When the (11-20) Ti2Se3 surface in #167 (12.5 Å thick film) is calculated with DFT-r2SCAN, the density of states within about 0.2 eV of the Fermi level is 0.637 states/eV per atom.
When a Cd-for-Ta substitution in Ta2ZnO6 in #136 (1 in every 8 substituted) is calculated with r2SCAN+rVV10, the net spin moment of the cell is 2.927 μB and the largest spin moment on one atom is 0.351 μB.
We ran SCAN+rVV10 on the (100) surface of Ca2PtO4 in Pbam (14.3 Å film) and found that its calculated smallest direct gap is 0.772 eV.
When WSb2S in #12 is calculated with DFT (LDA), the density of states within about 0.2 eV of the Fermi level is 0.165 states/eV per atom.
When the (11-20) ScAcTeO6 surface in #149 (8.0 Å thick film) is calculated with DFT-r2SCAN, the surface energy is 1.35 J/m2.
When an O-for-C substitution in AlZr3C2 MAX phase (6.25% O substitution) is calculated with r2SCAN+D3(BJ)-ATM, the density of states within about 0.4 eV of the Fermi level is 0.274 states/eV per atom.
When CdNi4Yb in #216 is calculated with DFT-HSE06, the density of states within about 0.4 eV of the Fermi level is 0.527 states/eV per atom and the largest spin moment on one atom is 0.537 μB.
When the (100) surface of BaMnFeAs2 in I-4m2 (7.9 Å film) is calculated with HSE03 (remark: doubtful), the magnetic moment is 1.58 μB/atom.
We ran N12 on the (11-20) TlLiKSb surface in #160 (7.1 Å thick film) and found that its ionization potential is 3.16 eV.
When a Mo-for-Mg substitution in alpha-Mg2C3 (1 in every 16 substituted) is calculated with optB88-vdW, the calculated gap between filled and empty levels is 0.286 eV.
We ran DFT-r2SCAN on the (101) MnZr4 surface in #87 (8.9 Å thick film) and found that its mean distance to the nearest neighbour is 2.591 Å, its distance between the film's outermost nuclei is 8.198 Å and its shortest distance between two atoms is 2.438 Å.
We ran DFT (LDA) on a Ta-for-Sn substitution in SnCu3 in #194 (1 in every 6 substituted) (remark: doubtful: it includes the strain energy of another functional's geometry) and found that its substitution energy is 1.38 eV.